Computed values

When AgRh2Y4 in R-3m is calculated with DFT-r2SCAN, the width of the hyperbolic frequency range is 0.00 eV and the average interband dielectric loss factor ε″ over the 800–2500 nm band is 25.
When CaGa2Mg in P4/mmm is calculated with DFT-r2SCAN, the width of the hyperbolic frequency range is 0.00 eV and the average interband dielectric loss factor ε″ over the 800–2500 nm band is 37.
We ran DFT-r2SCAN on Ca4RhN in C2/c and found that its width of the hyperbolic frequency range is 0.00 eV and its average interband dielectric loss factor ε″ over the 800–2500 nm band is 14.
When B4NbSc in Immm is calculated with DFT-r2SCAN, the width of the hyperbolic frequency range is 0.00 eV and the average interband dielectric loss factor ε″ over the 800–2500 nm band is 37.